Ga vacancy near the interface of a HfO2 layer on a GaN(0001) substrate, 3.5 Å into the GaN from interface 1, the Ga face, (0001), of GaN against HfO2, at a site bonded to 4 N
functional: HSE06 hybrid DFT
remark: one site in one model
total spin magnetic moment (q = -3): 0.00 μ_B
minimum nitrogen–nitrogen separation across the vacancy in the -3 charge state: 3.42 Å

Al vacancy close to the Al0.25Ga0.75N(0001)/Al2O3 interface, 6.0 Å into the Al0.25Ga0.75N from interface 1, the Ga face, (0001), of Al0.25Ga0.75N against Al2O3, at a site bonded to 4 N
functional: HSE06 hybrid DFT
remark: one site in one model
total spin magnetic moment (q = -2): 1 μ_B
minimum nitrogen–nitrogen separation across the vacancy in the -2 charge state: 3.41 Å
largest Hirshfeld atomic magnetic moment, on N, in charge state -2: 0.74 μ_B